Computed values

Within r²SCAN-D4//ωB97X-D3(BJ), the gas-phase dissociative ionization e⁻ + GaMe3(thf) → GaMe3 + THF⁺ + 2 e⁻ (thf: tetrahydrofuran) (remark: not checked against measurements) is found to have a thermochemical reaction threshold ΔE(0 K) of 9.55 eV. the gas-phase dissociative electron attachment e⁻ + Cu(MeCp)2 → Cu(MeCp)⁻ + MeCp was studied in PBE0-D3(BJ)//ωB97X-D3(BJ) (remark: not checked against measurements), where its thermochemical reaction threshold ΔE(0 K) equals 1.33 eV. gas-phase negative ion formation via e⁻ + TeCl(NiPr₂) → Te(NiPr₂)⁻ + Cl was studied in CCSD(T)//ωB97X-D3(BJ) (remark: not checked against measurements), where its thermochemical reaction threshold ΔE(0 K) equals 1.17 eV. the gas-phase dissociative ionization e⁻ + MoCl2(NMe2) → MoCl2 + NMe2⁺ (rearranged) + 2 e⁻ was studied in PBE0-D3(BJ)//ωB97X-D3(BJ) (remark: not checked against measurements), where its thermochemical reaction threshold ΔE(0 K) equals 9.21 eV. the gas-phase dissociative ionization e⁻ + SbMe2(NiPr2) → SbMe2 + NiPr2⁺ (rearranged) + 2 e⁻ was studied in B2GP-PLYP-D3(BJ)//ωB97X-D3(BJ) (remark: not checked against measurements), where its thermochemical reaction threshold ΔE(0 K) equals 6.81 eV. Within ωB97M-V//ωB97X-D3(BJ), the gas-phase ion-pair formation e⁻ + Cr(CO)4(PMe3) → Cr(CO)4⁻ + PMe3⁺ + e⁻ (remark: not checked against measurements) is found to have a thermochemical reaction threshold ΔE(0 K) of 8.09 eV. Within PBE0-D3(BJ)//ωB97X-D3(BJ), the gas-phase dissociative electron attachment e⁻ + MgCp(NHtBu) → Mg(NHtBu)⁻ + Cp (remark: not checked against measurements) is found to have a thermochemical reaction threshold ΔE(0 K) of 2.42 eV. the gas-phase dissociative ionization e⁻ + NiH(dmamp) → NiH⁺ + dmamp + 2 e⁻ (dmamp: 1-dimethylamino-2-methyl-2-propoxo) was studied in ωB97M-V//ωB97X-D3(BJ) (remark: not checked against measurements), where its thermochemical reaction threshold ΔE(0 K) equals 12.19 eV. the gas-phase dissociative ionization e⁻ + MgCp(CF3) → Mg(CF3)⁺ + Cp + 2 e⁻ was studied in ωB97M-V//ωB97X-D3(BJ) (remark: not checked against measurements), where its thermochemical reaction threshold ΔE(0 K) equals 11.13 eV. Within B2GP-PLYP-D3(BJ)//ωB97X-D3(BJ), the gas-phase dissociative ionization e⁻ + TiCp(NMe2) → TiCp + NMe2⁺ (rearranged) + 2 e⁻ (remark: not checked against measurements; a ground state's spin is unsure) is found to have a thermochemical reaction threshold ΔE(0 K) of 9.43 eV. Within r²SCAN-D4//ωB97X-D3(BJ), the gas-phase dissociative electron attachment e⁻ + CoCp(CO)(py) → Co(CO)(py) + Cp⁻ (py: pyridine) (remark: not checked against measurements; a ground state's spin is unsure) is found to have a thermochemical reaction threshold ΔE(0 K) of 0.97 eV. Within r²SCAN-D4//ωB97X-D3(BJ), the gas-phase ion-pair formation e⁻ + ScCp2(SH) → ScCp2⁺ + SH⁻ + e⁻ (remark: not checked against measurements) is found to have a thermochemical reaction threshold ΔE(0 K) of 6.80 eV.